TiSi$_{2}$ (titanium disilicide) in Fddd, #70, Cr$_{\mathrm{Ti}}$ defect | PBEsol on r2SCAN geometries (remark: not checked against measurements) | solution energy of Cr relative to bulk Cr and bulk Ti: 0.93 eV
Ni$_{3}$Si (trinickel silicide) in Pm-3m, #221, Ga$_{\mathrm{i}}$ defect | PBEsol on r2SCAN geometries (remark: not checked against measurements; it pushes an atom of Si off its site) | heat of solution of Ga from bulk gallium: 3.47 eV
NbN (niobium nitride) in P-6m2, #187, Bi$_{\mathrm{N}}$ defect | optB86b-vdW on r2SCAN geometries (remark: not checked against measurements) | heat of solution of bismuth (references: bulk Bi, N$_{2}$): 12.49 eV
TiAl$_{3}$ (titanium trialuminide) in I4/mmm, #139, Sc$_{\mathrm{Al}}$ defect, the lowest of the inequivalent sites | optB86b-vdW on r2SCAN geometries (remark: not checked against measurements) | solution energy of Sc relative to bulk Sc and bulk Al: 0.45 eV
Mo$_{3}$Si (trimolybdenum silicide) in Pm-3n, #223, K$_{\mathrm{Mo}}$ defect | PBEsol on r2SCAN geometries (remark: not checked against measurements) | solution energy of K relative to bulk K and bulk Mo: 6.32 eV
TaC (tantalum carbide) in Fm-3m, #225, Re$_{\mathrm{Ta}}$ defect, rich limits set by the pure elements or spontaneous vacancies, ignoring other compounds | PBEsol on r2SCAN geometries (remark: not checked against measurements) | heat of solution of bulk rhenium at the Ta-rich limit: 1.93 eV | heat of solution of bulk rhenium at the C-rich limit: 1.50 eV
OsAl in Pm-3m, Na on Al's site, rich limits set by the pure elements or spontaneous vacancies, ignoring other compounds | r²SCAN (remark: not checked against measurements) | heat of solution of bulk sodium at the Os-rich limit: 4.04 eV | heat of solution of bulk sodium at the Al-rich limit: 4.92 eV
CoAl (cobalt aluminide) in Pm-3m, #221, one P atom captured by the Al monovacancy, P next to 8 Co and 6 Al, including the vacancy's formation, P taken from P2 gas, removed Al referred to the pure element | r2SCAN+rVV10 on rescaled r2SCAN geometries (remark: not checked against measurements; run without spin, though r2SCAN would give the crystal moments) | solution energy without ZPE correction: -0.08 eV | E$_{sol}$ incl. r2SCAN ZPE: -0.06 eV
additional cobalt atom in the amorphous Ta$_{2}$O$_{5}$ matrix, charge +1, Fermi level at mid-gap, mean over cells' lowest sites | DD-PBE0 on r2SCAN geometries (remark: not checked against measurements; a learned potential made the glass) | solution energy relative to a free Co atom: -3.82 eV
extra Pt atom in fluorosilicate glass (SiOF) with 7% F, charge +2, Fermi level at mid-gap, mean over cells' lowest sites | HSE06 on r2SCAN geometries (remark: not checked against measurements; the glass is a bond-switching model) | solution energy relative to a free Pt atom: 1.24 eV
ScAl in Pm-3m, #221, Os$_{\mathrm{Al}}$ defect | r²SCAN (remark: not checked against measurements) | solution energy of Os relative to bulk Os and bulk Al: -0.63 eV
TaN (tantalum nitride) in P-62m, #189, W$_{\mathrm{Ta}}$ defect, the lowest of the inequivalent sites, rich limits set by the pure elements or spontaneous vacancies, ignoring other compounds | RPBE on r2SCAN geometries (remark: not checked against measurements; may not be converged with the cell's size) | heat of solution of bulk tungsten at the Ta-rich limit: 1.81 eV | heat of solution of bulk tungsten at the N-rich limit: -0.15 eV